First-principles data

| Formula | System | Method | Remark | Result |
|---|---|---|---|---|
| bilayer of ZrSSe (S-Zr-Se from the bottom) on HfSe₂ in AbC BaC stacking | registry given bottom first, anions in caps, strained to a shared lattice constant a | r²SCAN+rVV10 | not checked against measurements | energy relative to AbC AcB stacking -2.71 meV per unit cell; interlayer spacing between the facing atomic planes 3.130 Å; electrostatic potential step (vacuum above minus below) -117.1 mV; interlayer shear mode of rigid layers 13.3 cm-1; interlayer breathing mode of rigid layers 30.7 cm-1; electron transfer from the lower layer to the upper 1.43 ×10¹² cm⁻² |
| a bilayer of ZrSSe (Se-Zr-S from the bottom) on PtSe2 in AbC CbA stacking | sites lettered from the bottom, anions in capitals, strained to a common lattice | rev-vdW-DF2 | not checked against measurements; sensitive to the choice of valence shells | energy relative to AbC AcB stacking 76.27 meV per unit cell; interlayer spacing between the facing atomic planes 3.641 Å |
| bilayer of PtSSe (S-Pt-Se from the bottom) on PtSe₂ in AbC BaC stacking | registry given bottom first, anions in caps, strained to a shared lattice constant a | optB86b-vdW | not checked against measurements; sensitive to the choice of valence shells | energy relative to AbC AcB stacking -12.97 meV per unit cell; interlayer spacing between the facing atomic planes 2.725 Å |
| antiparallel bilayer of CdI2-type ZnCl2 on PtS2 midway between AbC AcB and AbC BaC stacking | registry given bottom first, anions in caps, strained to a shared lattice constant a | r²SCAN+rVV10 | not checked against measurements | energy relative to AbC AcB stacking 11.88 meV per unit cell; interlayer spacing between the facing atomic planes 3.204 Å; electrostatic potential step (vacuum above minus below) 130.7 mV |
| HfSSe/HfSe₂ heterobilayer (HfSSe on top, ordered S-Hf-Se from the bottom) at the midpoint between the AbC AcB and AbC BaC stackings | registry given bottom first, anions in caps, strained to a shared lattice constant a | DFT-LDA | not checked against measurements; rough, as the gap is nearly or fully closed | energy relative to AbC AcB stacking 10.18 meV per unit cell; interlayer spacing between the facing atomic planes 3.026 Å; electrostatic potential step (vacuum above minus below) -54.5 mV |
| a bilayer of PtSSe (Se-Pt-S from the bottom) on SnS2 midway between AbC AcB and AbC BaC stacking | sites lettered from the bottom, anions in capitals, strained to a common lattice | HSE06-D3(BJ) on r²SCAN+rVV10 geometries | not checked against measurements; sensitive to the layer spacing, which this method didn't relax | energy relative to AbC AcB stacking 31.61 meV per unit cell |
| ZrSe₂-supported SnSSe layer (Se-Sn-S bottom to top) in AbC CbA registry | registry given bottom first, anions in caps, strained to a shared lattice constant a | r²SCAN+rVV10 | not checked against measurements | energy relative to AbC AcB stacking 79.17 meV per unit cell; interlayer spacing between the facing atomic planes 3.747 Å; electrostatic potential step (vacuum above minus below) -214.9 mV |